An ordered monolayer of the phosphonic acid C12H27O3P (R-PO(OH)2 → RPO3H* + H*, R = dodecyl, H* on a surface anion) on bare hexagonal La2O3(0001) (3.74 molecules per nm², 2 per cell) was studied in r2SCAN+rVV10 on rev-vdW-DF2 geometries (remark: this kind of calculation missed its lab check; such changes were mostly too negative; protons moved, so the layer isn't quite the equation's product; includes a rearrangement of the surface), where its change in work function on coating (the step in the vacuum level, with no band bending) equals -0.12 eV. Within BEEF-vdW on rev-vdW-DF2 geometries, an ordered monolayer of the thiol C7H8S (R-SH → RS* + ½ H2, R = benzyl) on clean Ta(110) single-crystal surface (Γ = 4.35 molecules nm⁻², 2/cell) (remark: this kind of calculation missed its lab check; such changes were mostly too negative; a packing with broken molecules is lower, so the layer may not last) is found to have a change in work function on coating of -1.81 eV. Within r2SCAN+rVV10 on rev-vdW-DF2 geometries, an ordered monolayer of the thiol C6HF5S (R-SH → RS* + H*, R = pentafluorophenyl, H* on a surface anion) on clean rutile TiO2(110) slab (Γ = 2.61 molecules nm⁻², 1/cell) (remark: this kind of calculation missed its lab check; sensitive to the slab's thickness; such changes were mostly too negative) is found to have a change in work function on coating (the step in the vacuum level, with no band bending) of 0.45 eV. An ordered monolayer of the silanetriol C12H28O3Si (O-H* + R-Si(OH)3 → O-Si(OH)2R* + H2O, R = dodecyl) on α-quartz SiO2(10-10) with 7.6 vicinal silanols per nm² (Γ = 3.82 molecules nm⁻², 1/cell) was studied in r2SCAN+rVV10 on rev-vdW-DF2 geometries (remark: this kind of calculation missed its lab check; such changes were mostly too negative; the silanes aren't cross-linked), where its change in work function on coating (the step in the vacuum level, with no band bending) equals -0.18 eV. Within optB88-vdW on rev-vdW-DF2 geometries, an ordered monolayer of the sulfonic acid C8H18O3S (R-SO3H → RSO3* + H*, R = octyl, H* on a surface anion) on clean rutile GeO2(110) slab (Γ = 4.2 molecules nm⁻², 3/cell) (remark: this kind of calculation missed its lab check; sensitive to the slab's thickness; such changes were mostly too negative; not every molecule is bonded to the surface) is found to have a change in work function on coating (the step in the vacuum level, with no band bending) of -1.70 eV. An ordered monolayer of the thiol C11H24S (R-SH → RS* + ½ H2, R = undecyl) on bare (110) surface of NiAl (Γ = 3.46 molecules nm⁻², 2/cell) was studied in rev-vdW-DF2 (remark: this kind of calculation missed its lab check; such changes were mostly too negative), where its change in work function on coating equals -1.06 eV. Within rev-vdW-DF2, an ordered monolayer of the phosphonic acid C8H19O3P (R-PO(OH)2 → RPO3H* + H*, R = octyl, H* on a surface anion) on bare monoclinic ZrO2(001) (2.48 molecules per nm², 2 per cell) (remark: this kind of calculation missed its lab check; such changes were mostly too negative; the surface may rebuild to a lower form; protons moved, so the layer isn't quite the equation's product; includes a rearrangement of the surface) is found to have a change in work function on coating (the step in the vacuum level, with no band bending) of -1.74 eV. An ordered monolayer of the phosphonic acid C11H25O4P (R-PO(OH)2 → RPO3H* + H*, R = 11-hydroxyundecyl, H* on a surface anion) on clean rutile SnO2(110) slab (Γ = 3.11 molecules nm⁻², 2/cell) was studied in optB88-vdW on rev-vdW-DF2 geometries (remark: this kind of calculation missed its lab check; sensitive to the slab's thickness; such changes were mostly too negative; a proton has passed between the heads, so the equation gives their average form), where its change in work function on coating (the step in the vacuum level, with no band bending) equals -1.37 eV. An ordered monolayer of the phosphonic acid C10H6F17O3P (R-PO(OH)2 → RPO3H* + H*, R = 1H,1H,2H,2H-perfluorodecyl, H* on a surface anion) on wurtzite ZnO, clean (10-10) surface (Γ = 2.39 molecules nm⁻², 2/cell) was studied in BEEF-vdW on rev-vdW-DF2 geometries (remark: this kind of calculation missed its lab check; such changes were mostly too negative), where its change in work function on coating (the step in the vacuum level, with no band bending) equals 0.30 eV. An ordered monolayer of the amine C8H19N (R-NH2 → RNH2*, R = octyl) on Ta-terminated (0001) face of θ-TaN (Γ = 3.84 molecules nm⁻², 2/cell) was studied in rev-vdW-DF2 (remark: this kind of calculation missed its lab check; such changes were mostly too negative), where its change in work function on coating equals -2.55 eV. Within BEEF-vdW on rev-vdW-DF2 geometries, an ordered monolayer of the phosphonic acid C12H27O3P (R-PO(OH)2 → RPO3H* + ½ H2, R = dodecyl) on clean Re(0001) single-crystal surface (Γ = 4.36 molecules nm⁻², 2/cell) (remark: this kind of calculation missed its lab check; such changes were mostly too negative) is found to have a change in work function on coating of -2.45 eV. Within rev-vdW-DF2, an ordered monolayer of the carboxylic acid C11H5F17O2 (R-COOH → RCOO* + ½ H2, R = 1H,1H,2H,2H-perfluorodecyl) on clean Pd(111) single-crystal surface (Γ = 3.81 molecules nm⁻², 1/cell) (remark: this kind of calculation missed its lab check; r2SCAN+rVV10's magnetism here may be an artefact; such changes were mostly too negative) is found to have a change in work function on coating of 0.80 eV. Within r2SCAN+rVV10 on rev-vdW-DF2 geometries, an ordered monolayer of the alkyne C12H5F17 (R-C≡CH → RCC* + ½ H2, R = 1H,1H,2H,2H-perfluorodecyl) on bare Ag(111) (2.78 molecules per nm², 1 per cell) (remark: this kind of calculation missed its lab check; such changes were mostly too negative) is found to have a change in work function on coating of 0.29 eV. Within r2SCAN+rVV10 on rev-vdW-DF2 geometries, an ordered monolayer of the thiol C4H10S (R-SH → RS* + H*, R = butyl, H* on a surface anion) on bare tetragonal SrTiO3(001), TiO2-ended (Γ = 4.95 molecules nm⁻², 3/cell) (remark: this kind of calculation missed its lab check; such changes were mostly too negative; protons moved, so the layer isn't quite the equation's product) is found to have a change in work function on coating (the step in the vacuum level, with no band bending) of -0.14 eV. Within optB88-vdW on rev-vdW-DF2 geometries, an ordered monolayer of the amine C12H27N (R-NH2 → RNH2*, R = dodecyl) on bare tetragonal W2N(001), of the β-Mo2N type (Γ = 3.64 molecules nm⁻², 2/cell) (remark: this kind of calculation missed its lab check; such changes were mostly too negative; noisy by about 0.05 eV) is found to have a change in work function on coating of -2.23 eV. An ordered monolayer of the phosphonic acid C4H11O3P (R-PO(OH)2 → RPO3H* + ½ H2, R = butyl) on clean Nb(110) single-crystal surface (Γ = 3.72 molecules nm⁻², 2/cell) was studied in r2SCAN+rVV10 on rev-vdW-DF2 geometries (remark: this kind of calculation missed its lab check; such changes were mostly too negative), where its change in work function on coating equals -2.23 eV.